Calculated properties

Q: What does AM05 give for Pd substituting for Au (PdAu) in AuPt₃Hf₄ [Pm, no. 6] (1 in 4) (remark: doubtful: it includes the strain energy of another functional's geometry)?
A: The substitutional energy is -0.4 eV.

Q: What does rVV10 give for Pd substituting for Ti (PdTi) in TiS₃ [P2₁/m, no. 11] (1 in 8)?
A: The substitutional energy is 4.3 eV.

Q: What does HSE06 hybrid DFT give for Ta substituting for Zr (TaZr) in L12 Al₃Zr [Pm-3m, no. 221] (1 in 8) (remark: doubtful: it includes the strain energy of another functional's geometry)?
A: The substitutional energy is 1.4 eV.

Task: estimate the HSE06 hybrid DFT result for Br substituting for F (BrF) (site 3 of 4) in WBa₂O₃F₄ [Cc, no. 9] (1 in 16).
Answer: substitutional energy 3.0 eV

Task: estimate the GGA-PBEsol result for Cd substituting for Ga (site 4 of 6) in Ga6N3P2As [Pm] (1 in 12).
Answer: substitutional energy 1.5 eV

Q: What does r2SCAN meta-GGA give for As substituting for S (AsS) (site 2 of 4) in Zn₃Mg₃S₄Te₂ [P3m1, no. 156] (1 in 12) (remark: doubtful)?
A: The substitutional energy is 1.9 eV.

Q: What does DFT-LDA give for Cd substituting for Al (CdAl) (5-fold site) in Al₃MgBa₂Ge₄ [C222, no. 21] (1 in 9) (remark: doubtful: it includes the strain energy of another functional's geometry)?
A: The substitutional energy is 0.1 eV.

Task: estimate the DFT-LDA result for Y substituting for Sc (5-fold site) in Sc2Zn2O5 [R3m] (1 in 8) (remark: doubtful: it includes the strain energy of another functional's geometry).
Answer: substitutional energy 1.2 eV

Q: What does r2SCAN meta-GGA give for Se substituting for Te (SeTe) (site 3 of 3) in Y₈Sb₃Te₄ [C2/m, no. 12] (1 in 8)?
A: The substitutional energy is -0.9 eV.

Q: What does r2SCAN+SOC give for Sb substituting for Pt in Pt2AgSe4 [I41/amd] (1 in 8) (remark: doubtful: it includes the strain energy of another functional's geometry)?
A: The substitutional energy is 0.9 eV.

Task: estimate the r2SCAN meta-GGA result for Pd substituting for Ru (PdRu) in CsCl-type AlRu (1 in 16).
Answer: substitutional energy -1.0 eV

Q: What does GGA-PBEsol give for Mg substituting for Ni in BaNiO3 [P63mc] (1 in 6)?
A: The substitutional energy is -0.9 eV.